Crystal & Symmetry & Method & Remark & Result \\
\hline
Zr4RuRh & P4/mmm & r2SCAN meta-GGA & - & E$_f$ -0.53 eV/atom \\
cubic In$_2$Pu & Fd$\bar{3}$m & mBEEF & - & computed E$_{gap}$ 0.00 eV \\
In13C2 & R-3m & PET-OMat-S (machine-learned potential) & without LO-TO splitting & highest optical phonon frequency at Γ 574 cm⁻¹ \\
ThCr2Si2-type Co$_2$NpSi$_2$ & - & DFT (PBEsol) & - & net spin moment 0.00 μ_B/atom \\